RaPa2S5 (space group I4/mcm) was studied in r2SCAN+rVV10 (remark: has imaginary modes; may be too low, without LO-TO splitting), where its ω_max equals 312 1/cm.
Within r2SCAN+rVV10, Sb2F7 (space group P21/m, No. 11) is found to have an ω_max of 686 1/cm, a highest zone-centre LO frequency of 686 1/cm, a DOS-weighted average phonon frequency ωav of 264 1/cm, a ΘD from the first moment of the phonon DOS of 507 K, a width of the largest phonon bandgap of 15 1/cm and a zero-point vibrational energy of 49.1 meV atom⁻¹.